First-principles data

Within r2SCAN+rVV10, Sr2LaUS6 [P21/c] is found to have an electron mass (along b) of 4.0 m_e and an electron mass (at 20° from the normal to the bc plane) of 6.3 m_e.
Within r2SCAN+rVV10, CsLuS2 [P63/mmc] is found to have an electron mass (in the ab plane) of 0.43 m_e and an electron mass (along c) of 0.52 m_e.
Within r²SCAN, monoclinic Ga₂MgF₆ [C2/c] is found to have an electron mass (at 27° from [101]) of 0.66 m_e, an electron mass (along b) of 0.72 m_e and an electron mass (at 27° from [10−1]) of 0.99 m_e.
trigonal GaCeBr [P3̄m1] was studied in r2SCAN+rVV10, where its electron mass (in the ab plane) equals 0.50 m_e and its electron mass (along c) equals 8.0 m_e.
Within r2SCAN+rVV10, triclinic C₁₀H₁₄O₅ [P1̄] is found to have an electron mass (at 6° from the normal to the bc plane) of 2.0 m_e, an electron mass (at 6° from [011]) of 5.5 m_e and an electron mass (at 32° from the normal to the ac plane) of 8.1 m_e.
Within r2SCAN+U, orthorhombic CoLiK₂F₆ [Immm] is found to have an electron mass (along a) of 6.5 m_e.
Within r2SCAN+rVV10, BaSnS3 [Cmcm] is found to have an electron mass (along a) of 0.16 m_e, an electron mass (along b) of 0.23 m_e and an electron mass (along c) of 0.30 m_e.
rhombohedral InCu₂KCl₆ [R3̄] was studied in r2SCAN+rVV10, where its electron mass (in the ab plane) equals 0.48 m_e and its electron mass (along c) equals 0.96 m_e.
monoclinic C₂H₈N₂O₇V₂Zn₂ [P2₁] was studied in r2SCAN+U+rVV10, where its electron mass (at 4° from a) equals 15 m_e and its electron mass (along b) equals 24 m_e.
tetragonal ordered MgTe₀.₂Se₀.₈ [I4̄m2] was studied in r2SCAN+rVV10, where its electron mass (in the ab plane) equals 0.23 m_e and its electron mass (along c) equals 0.24 m_e.
Within r²SCAN, monoclinic Dy₂NdK₃O₆ [C2/m] is found to have an electron mass (at 4° from [101]) of 0.67 m_e, an electron mass (along b) of 0.71 m_e and an electron mass (at 9° from [10−1]) of 0.75 m_e.
orthorhombic CrK₃H₇ [Fmm2] was studied in r²SCAN, where its electron mass (along c) equals 1.1 m_e, its electron mass (along b) equals 1.2 m_e and its electron mass (along a) equals 4.6 m_e.